First-principles data

[GAM] tetragonal Cu1 Sc1 Te2 (No. 113): Debye temperature from elastic wave velocities = 149.9 K
[WC] LaGaAl (P-6m2): Debye temperature from elastic wave velocities = 345.4 K
[PET-OMat-S (machine-learned potential)] orthorhombic Al2 In1 N1 P2 (No. 44): Debye temperature from elastic wave velocities = 460.4 K
[HSE06 hybrid DFT] Mg2AlSn (I4/mmm): Debye temperature from elastic wave velocities = 275.1 K
[DFT (PBEsol)] orthorhombic Cd1 Cu2 Se2 Sn1 Te2 (No. 42): Debye temperature from elastic wave velocities = 204.3 K
[PBE0] orthorhombic Hf1 O4 Zn2 (No. 65): Debye temperature from elastic wave velocities = 421.9 K
[DFT (PBEsol)] FeAsS (P21/c): Debye temperature from elastic wave velocities = 611.8 K
[DFT (PBEsol)] triclinic Nb2 O8 Pd3 (No. 2): Debye temperature from elastic wave velocities = 307.7 K
[DFT (PBEsol)] rhombohedral Be3 Cd1 S2 Se2 (No. 160): Debye temperature from elastic wave velocities = 385.2 K
[DFT (PBEsol)] tetragonal Ba1 Li2 Se2 (No. 139): Debye temperature from elastic wave velocities = 273.3 K
[DFT (PBEsol)] rhombohedral In1 Se2 Y1 (No. 166): Debye temperature from elastic wave velocities = 235.8 K
[DFT (PBEsol)] rhombohedral In1 O2 P1 (No. 166): Debye temperature from elastic wave velocities = 428.9 K
[PET-MAD-S 1.6 (machine-learned potential)] La5YSnSiC2 (Immm): Debye temperature from elastic wave velocities = 303.8 K
[PET-OMAD-S (machine-learned potential)] Ga5PAsSb3 (Imm2): Debye temperature from elastic wave velocities = 269.7 K
[SG4] Mg2SiGeAs4 (I-4): Debye temperature from elastic wave velocities = 288.0 K
[DFT (PBEsol)] Mg2AgInS4 (I-42m): Debye temperature from elastic wave velocities = 254.4 K
[r2SCAN meta-GGA] tetragonal Ca1 Cs1 H4 Rb1 (No. 107): Debye temperature from elastic wave velocities = 237.6 K
[DFT (PBEsol)] ScPd2Cu (P4/mmm): Debye temperature from elastic wave velocities = 361.2 K
[HSE06 hybrid DFT] rhombohedral Cl6 Ge2 Rb1 Tl1 (No. 146): Debye temperature from elastic wave velocities = 75.40 K
[DFT (PBEsol)] rhombohedral Br2 Li4 N1 Na1 (No. 166): Debye temperature from elastic wave velocities = 351.9 K
[DFT (PBEsol)] tetragonal As1 La2 Te1 (No. 123): Debye temperature from elastic wave velocities = 247.7 K
[PET-MAD-S 1.6 (machine-learned potential)] monoclinic Al4 As6 B1 Ga1 (No. 8): Debye temperature from elastic wave velocities = 398.9 K
[DFT (PBEsol)] cubic In1 Ni2 Ta1 (No. 225): Debye temperature from elastic wave velocities = 309.2 K
[HISS] rhombohedral Bi1 Mg2 O6 Sb1 (No. 148): Debye temperature from elastic wave velocities = 539.0 K